{"formula": "baddeleyite-type HfO2", "case": "complex of N at the O position and S at the O position, charge 0, spin 1/2, on the O site with 4 Hf at a mean 2.20 Å and the O site with 3 Hf at a mean 2.08 Å, about C1 symmetry, nucleus: Hf with 5 O at 2.06 to 2.25 Å, 1 N at 2.18 Å and 1 S at 2.59 Å, 2.18 Å from the atom with the most spin", "xc": "hybrid DFT (HSE06)", "remark": "this charge is never the stable one; the isotropic part lacks core polarization", "isotropic ¹⁷⁷Hf hyperfine coupling a [MHz]": -18.4, "axial ¹⁷⁷Hf hyperfine coupling b (A∥ = a + 2b) [MHz]": 2.03}
{"formula": "ordered Hf0.5Zr0.5O2", "sg": "Pc, no. 7", "case": "complex of Y at the Hf position and interstitial H, polar orthorhombic phase, Hf and Zr in alternate (001) planes, charge -1, spin 1/2, about C1 symmetry, nucleus: Hf with 7 O at 2.06 to 2.20 Å, 3.38 Å from the atom with the most spin", "xc": "DD-PBE0 on HSE06 geometries", "remark": "hardly checked against measurements for such a metal; this charge is never the stable one; the isotropic part lacks core polarization", "isotropic ¹⁷⁷Hf hyperfine coupling a [MHz]": -5.59, "axial ¹⁷⁷Hf hyperfine coupling b (A∥ = a + 2b) [MHz]": 1.59}
{"formula": "zircon-type HfSiO4", "case": "complex of La at the Hf position and La at the Hf position, charge -1, spin 1/2, about C2h symmetry, nucleus: Hf with 8 O at 2.07 to 2.33 Å, 4.51 Å from the atom with the most spin, mean of 2 alike", "xc": "r2SCAN on HSE06 geometries", "remark": "the isotropic part lacks core polarization", "isotropic ¹⁷⁷Hf hyperfine coupling a [MHz]": -1.02, "axial ¹⁷⁷Hf hyperfine coupling b (A∥ = a + 2b) [MHz]": 1.69}
{"formula": "wurtzite AlN", "sg": "P63mc, no. 186", "case": "complex of Hf at the Al position and Ti at the Al position, charge +1, spin 1/2, about Cs symmetry, nucleus: Hf with 5 N at 2.01 to 2.90 Å, part of the defect, 3.15 Å from the atom with the most spin", "xc": "r2SCAN on HSE06 geometries", "remark": "hardly checked against measurements for such a metal; the isotropic part lacks core polarization", "isotropic ¹⁷⁷Hf hyperfine coupling a [MHz]": -6.92, "axial ¹⁷⁷Hf hyperfine coupling b (A∥ = a + 2b) [MHz]": 1.70}
{"formula": "alpha-Al2O3", "sg": "R-3c, no. 167", "case": "complex of Hf at the Al position and an O interstitial, charge 0, spin 1/2, about C1 symmetry, nucleus: Hf with 7 O at 2.00 to 2.21 Å, part of the defect, 3.8 Å from the atom with the most spin", "xc": "PBEsol on HSE06 geometries", "remark": "this charge is never the stable one; the isotropic part lacks core polarization", "isotropic ¹⁷⁷Hf hyperfine coupling a [MHz]": 20.2, "axial ¹⁷⁷Hf hyperfine coupling b (A∥ = a + 2b) [MHz]": 4.10}